- Tl<sub>2</sub>Li<sub>2</sub>STe<sub>3</sub> (space group C2, #5), (001) biaxial strain, ε = +1%: GW (G0W0 from r2SCAN) calculated smallest direct gap 1.518 eV
- WAlYO<sub>6</sub> (space group P312, #149): AK13 calculated smallest direct gap 3.792 eV
- BaTe (barium monotelluride) (space group P6<sub>3</sub>/mmc, #194): HSE06 hybrid DFT calculated smallest direct gap 2.378 eV
- GaSi3C3N (space group Pm): HSE06 hybrid DFT calculated smallest direct gap 4.220 eV
- Sc2GeSb2Te7 (space group P-3m1), +2% biaxial strain in the (0001) plane, other dimensions held: B3PW91 calculated smallest direct gap 1.438 eV
- LiAlS<sub>2</sub> (lithium aluminum disulfide) (space group I-42d, #122): CAM-B3LYP calculated smallest direct gap 7.541 eV
- Cu<sub>2</sub>ZnSnS<sub>4</sub> (copper zinc tin sulphide) (space group I-42m, #121), +3% [100] uniaxial strain, lateral dimensions fixed: r2SCAN0 calculated smallest direct gap 1.891 eV
- GaCuMgSe<sub>3</sub> (space group Cm, #8): HISS calculated smallest direct gap 1.790 eV
- HfTeSe (space group C2/m), +1.5% biaxial strain in the (100) plane: r2SCAN+D3(BJ) calculated smallest direct gap 0.519 eV
- SbS2 (space group C2/m), +1% biaxial strain in the (001) plane, other dimensions held: HSE06+D3(BJ) calculated smallest direct gap 1.166 eV, energy relative to the unstrained cell 1.552 meV/atom, mean in-plane stress, positive in tension 1.119 GPa
- MnAlGe (space group I4mm), on the lattice of MnAlSi: HSE06 hybrid DFT calculated smallest direct gap 2.159 eV
- CdLi<sub>2</sub>GeS<sub>2</sub>Se<sub>2</sub> (space group C2, #5): HSE06 hybrid DFT calculated smallest direct gap 2.869 eV